Calculated properties

formula & space group & system & functional & remark & result \\
\hline
CdAlSbTe & R3m & In_Cd, under the most favorable growth conditions for the defect & r2SCAN+rVV10 with HSE06 band edges & further charges may be stable & formation energy (charge +1, Fermi level at VBM) -0.59 eV; formation energy (charge -1, Fermi level at VBM) 2.43 eV \\
BiScS2 & R-3m & - & DFT-r2SCAN & - & E_form -1.41 eV atom⁻¹ \\
ZrSe₃ & Cmcm & (130) slab, terminated by Se over Se and ZrSe, from the bulk band edges & r2SCAN+rVV10 & - & CBM depth below vacuum 4.88 eV \\
Na₂Si₂O₅ & P2₁/c & (110) slab, terminated by O over Na₂O₃ & DFT-r2SCAN & - & surface energy 1.16 J/m^2 \\
VAl₂.₂₅Pt₀.₇₅ & I4/mmm & randomly mixed alloy & DFT-r2SCAN & - & mean abs. μ_spin in V spheres 1.44 μ_B \\
monoclinic HfO₂ & P2₁/c & migration of the Ta interstitial, charge state +5 & DFT-r2SCAN & - & barrier to migration in the [1 0 1] direction 2.44 eV; upper limit of the migration energy within the (0 1 0) plane 2.64 eV; three-dimensional diffusion barrier (upper limit) 2.71 eV \\
BaNiF₄ & Cmc2₁ & (100) slab, terminated by BaNiF₄ over BaNiF₄ & r2SCAN+U & - & surface energy 0.58 J/m^2 \\
Li₄Ce₃Ge₄ & Immm & (011) slab, terminated by LiCe over Ge & DFT-r2SCAN & - & workfunction 3.07 eV \\
SrGeTeO₆ & P312 & N_O & r2SCAN with HSE06 band edges & - & photoluminescence linewidth at room temperature for recombination of a valence-band hole with the defect in charge state -1 0.70 eV \\
W₂N & P6₃/mmc & dilute Sc_W & DFT-r2SCAN & with a chemical potential of 0.0 eV for the replaced atom & enthalpy of dissolution of the solute from its elemental form -0.94 eV \\
BaSi₀.₁₂₅Ge₀.₈₇₅O₃ & P2₁2₁2₁ & randomly mixed alloy & DFT-r2SCAN & - & mean Si–O NN distance 1.64 Å; mean Ge–O NN distance 1.76 Å \\
post-titanite CaGe₂O₅ & - & neutral V_O, Wyckoff site 4h, x = 0.16, y = 0.07, z = 0.5, oxygen-rich growth & DFT-r2SCAN & - & unrelaxed defect formation energy 5.15 eV; net moment change 0.0 μ_B \\
LaCu0.75Al0.25O3 & R-3c & random alloy & DFT-HSE06 & - & calculated VBM–CBM gap 1.83 eV \\
In₂GaF₅ & C2/c & V_F, Wyck. 8f, x/a = 0.06, y/b = 0.31, z/c = 0.16 & r2SCAN+rVV10 with HSE06 band edges & - & 0–0 transition energy for hole capture starting from charge state -1 1.58 eV; Franck-Condon shift dFC for capture of a hole by a center of charge -1 1.12 eV; avg. phonon energy (h⁺ capture at q = -1) 27 meV; Huang–Rhys factor S (lower bound, hole capture, q = -1) 40.8; classical barrier for nonradiative hole capture in charge state -1 0.05 eV \\
Mg5Rh & C2/m & (100) surface, ending in Mg over Mg and MgRh & DFT-r2SCAN & - & surface energy 0.70 J/m^2 \\
matteuccite (NaHSO₄·H₂O) & - & (010) slab, terminated by HO over H, from the bulk band edges & DFT-r2SCAN & - & CBM depth below vacuum 1.54 eV \\
hexagonal Y₂O₂S & P3̄m1 & N_S & r2SCAN with HSE06 band edges & - & ε(+/0) − Ev 0.82 eV; Ec − ε(+/0) 3.31 eV; ε(0/-) − Ev 1.51 eV; Ec − ε(0/-) 2.63 eV \\
MgSe₀.₂₄₄S₀.₇₅₆ & F4̄3m & randomly mixed alloy & DFT-HSE06 & - & calculated Eg^SOC 4.10 eV; calculated bowing parameter b of the energy gap 0.98 eV; Eg bowing b including spin-orbit effects 1.09 eV \\
LaPd₂GaSb & P4/nmm & randomly mixed alloy & DFT-r2SCAN & - & mean Pd–Ga NN distance 2.54 Å; mean Pd–Sb NN distance 2.69 Å \\
KNa₂FeO₃ & Pnma & (001) slab, terminated by 2 Na over O, from the bulk band edges & r2SCAN+U & - & ionization potential 3.61 eV \\
M-type LuTaO4 & C2/c & F on O's site, site 8f at 0.16 0.29 0.66, in the growth that favours it most & r2SCAN with HSE06 band edges & - & formation energy (charge +1, Fermi level at VBM) -3.44 eV; formation energy (charge 0, Fermi level at VBM) 0.94 eV; formation energy (charge -1, Fermi level at VBM) 6.22 eV \\
MnZr₂Se₄ & C2/m & (201) slab, terminated by Se over Zr & DFT-r2SCAN & - & magnetic moment within the atomic spheres of the uppermost Mn atoms 4.20 μ_B \\
HfRuSi & P6̄2m & (0001) slab, terminated by Ru₃Si₂ over Hf₃Si & DFT-r2SCAN & - & workfunction 4.92 eV \\
Sc₂S₃ & Fddd & Scᵢ & r2SCAN with HSE06 band edges & further charges may be stable & ε(3+/2+) − Ev 1.85 eV; Ec − ε(3+/2+) 0.15 eV \\